First-principles data

| Crystal | Space group | System | Method | Trap level Et − Ev (+1/0) [eV] | Trap depth Ec − Et (+1/0) [eV] |
|---|---|---|---|---|---|
| tetragonal BiOCl | P4/nmm | F on O's site | HSE06 | 3.58 | 0.00 |